Computed values

WSe2, recoiling W atom, 2H polytype, bonded to 6 Se, 150-atom cell at 0 K, at r2SCAN+rVV10's lattice, kicked about 3° off [-1010], 38° from pointing at a bonded neighbour, on a line that passes 1.6 Å from the W atom 2.9 Å ahead / r²SCAN molecular dynamics (remark: not checked against measurements) / stored energy of the relaxed damage for a recoil energy of 42.8 eV: 9.27 eV
HfO2 (hafnium dioxide), PKA on the Hf sublattice, P2₁/c baddeleyite, a < b < c, β = 99°, CN = 7 (O), 192-atom box at 0 K, primary knock-on aimed ~3° off [001], 31° from any bond direction, straight-line track 1.1 Å from the O atom lying 1.8 Å ahead, E_PKA = 39.1 eV, single trajectory / RPBE on r²SCAN geometries (remark: not checked against measurements) / E_stored (relaxed defect configuration): 9.90 eV
cubic AlSb (aluminum antimonide) (space group F-43m), PKA on the Sb sublattice, one simulation of a primary knock-on atom with 4 bonds to aluminum, 0 K cell of 144 atoms, launched with 13.1 eV roughly 3° off [111] and 68° from head-on toward a bonded neighbor, launch line passing 2.3 Å from the aluminum atom 4.6 Å ahead / HSE06 on r²SCAN geometries (remark: not checked against measurements) / E_stored (relaxed defect configuration): 6.97 eV
cubic BN (boron nitride) (space group F-43m), PKA on the B sublattice, 184-atom simulation box at 0 K, one trajectory at recoil energy 97.2 eV, 4 bonded N neighbours, knock-on along [-1 0.15 0.55] at 46° to the direction towards one of them, N atom 2.9 Å forward along the recoil axis and 0.7 Å off it / r2SCAN (remark: not checked against measurements) / E_stored (relaxed defect configuration): 15.46 eV
cubic InP (indium(III) phosphide) (space group F-43m), PKA on the P sublattice, primary knock-on atom with 4 bonds to In, initial kinetic energy 10.9 eV, directed along [0.75 0.4 1], 54° from head-on with a bonded neighbor, aimed 1.4 Å wide of the P atom 3.9 Å ahead, one 144-atom simulation at 0 K / r2SCAN (remark: not checked against measurements) / E_stored (relaxed defect configuration): 3.16 eV
Sb2Te3 (antimony tritelluride), PKA on the Te sublattice, tetradymite structure, PKA bonded to 3 Sb, 140-atom supercell at 0 K, r2SCAN+rVV10 lattice, recoil along [0.93 -1 0.07 -0.01], 36° from the nearest bond direction, impact parameter 1.8 Å with the Sb atom 2.4 Å ahead / r²SCAN molecular dynamics (remark: not checked against measurements) / stored energy of the relaxed damage for a recoil energy of 8.29 eV: 3.39 eV
InGaAs2, PKA on the Ga sublattice, CuAu-type ordered zincblende, As_4 first-neighbour shell, 144 atoms, T = 0 K, direction [-0.75 1 0.93] at 65° to the closest bond, passing 2.0 Å from the In atom 3.6 Å ahead / r²SCAN molecular dynamics (remark: not checked against measurements) / stored energy of the relaxed damage for a recoil energy of 8.29 eV: 4.65 eV
InGaZnO4 (IGZO), PKA on the O sublattice, Ga/Zn-ordered layered cell with b shortest and c longest, coordinated by 3 In and 1 Zn, 182-atom cell, 0 K, kick tilted about 3° from [100], 60° off the closest bond direction, missing the In atom 3.9 Å downrange by 0.9 Å, one MD trajectory at 14.3 eV recoil energy / r2SCAN (remark: not checked against measurements; may depend on the k-points and the cell's size) / E_stored (relaxed defect configuration): 6.14 eV
Si2N2O (disilicon dinitride oxide), PKA on the O sublattice, sinoite, lattice axes ordered c < b < a, site with 2 bonds to Si, 200-atom cell, 0 K, primary knock-on directed roughly 3° off [001], 79° from the nearest bond direction, line passing 0.2 Å from the O atom 4.8 Å ahead / r²SCAN molecular dynamics (remark: not checked against measurements) / stored energy of the relaxed damage for a recoil energy of 17.2 eV: 8.60 eV